Q: What does DFT-r2SCAN give for Sc2MnAlO6 (P4/mmm) (under 8 GPa)?
A: The calculated VBM–CBM gap is 0.00 eV.

Task: estimate the GLLB-SC result for SnPtS3Se (P3m1) (+1.6% biaxial strain in the (0001) plane, other dimensions held).
Answer: calculated VBM–CBM gap 1.05 eV

Q: What does DFT-r2SCAN give for Ba3ZrTi2O9 (P4mm)?
A: The calculated VBM–CBM gap is 2.22 eV.

Task: estimate the PBE0 result for CdSn2O5 (Cmcm).
Answer: calculated VBM–CBM gap 2.47 eV

Q: What does DFT-PBE give for Ti4PtPd3Si8 (Pm) (+3.6% shear strain between [010] and [001])?
A: The calculated VBM–CBM gap is 0.00 eV.

Task: estimate the DFT-PBE result for Sc3In2Al3N8 (Cm).
Answer: calculated VBM–CBM gap 1.86 eV

Q: What does revPBE give for a two-dimensional (2D) nanosheet of GeBi2Te4 (+0.5% in-plane uniaxial strain perpendicular to the shortest lattice vector)?
A: The calculated VBM–CBM gap is 0.33 eV.

Task: estimate the DFT-HSE06 result for a two-dimensional (2D) nanosheet of Sn3MgO4 (biaxially strained in plane by +0.75%).
Answer: calculated VBM–CBM gap 3.47 eV